First-principles data

[r2SCAN with semicore states] a-InGaZnO4 model prepared by cooling at 3 K/ps, Zn atom (bonded to 5 O at 2.03 to 2.18 Å), melt-quench model no. 8, without defects (remark: such values missed their lab check; a learned potential made the glass): electric quadrupole interaction constant C_Q(⁶⁷Zn) = 23.4 MHz